| compound | symmetry | system | functional | remark | result |
|---|---|---|---|---|---|
| the aqueous cleavage of the Si-H bond of Si(OSiH3)(SiH3)2-H (a cluster model of silicon's native oxide) by HF2⁻ | - | 3 further explicit waters, etchant at 1 mol/L, associative path | LC-ωPBE-D3(BJ)/SMD//B3LYP-D4 | this method missed its lab check; no saddle was found, so a constrained structure stands in for it | Gibbs free energy of the first transition state (Si-F bond formation) relative to the separated reactants at 25 °C 86.6 kJ mol⁻¹ |
| hydroxylated α-cristobalite SiO2(101) (single silanols, 4.9 OH/nm²) | - | reaction O-SiH(NMe2)2* + OH → O-Si(NMe2)2* + H2O (hydrogen abstraction by a radical; following O-H* + SiH(NMe2)3 → O-SiH(NMe2)2* + HNMe2; the grafted Si is bonded to one O of the surface), lateral cell size 1.63 nm² | r2SCAN+rVV10 | not checked against measurements; no saddle was found | activation barrier (from the start of the path) 0.00 eV; overall activation energy (maximum energy increase from any state to any later state, including desorption) 0.25 eV |
| BH2 adsorbed on Rh(111) precovered with 1.3 acac per nm² | - | 1.57 nm² cell, acac: acetylacetonate | optB88-vdW//rev-vdW-DF2 | the same calculation in rev-vdW-DF2 missed its lab check on clean surfaces; a bond is so stretched that an adsorbate may be little more than its pieces | formation energy referenced to gas-phase BH3 and H2 -2.13 eV |
| hexagonal CMo | P-6m2, No. 187 | Mo diffusion via vacancies, self-diffusion, element-rich limits from the pure elements or the onset of spontaneous vacancy formation, other compounds neglected | PBEsol on r2SCAN geometries | the same calculation in r2SCAN missed its lab check; diffusion in real samples may be far faster | activation energy of diffusion with equilibrium vacancies, Mo-rich 9.53 eV; activation energy of diffusion with equilibrium vacancies, C-rich 9.08 eV |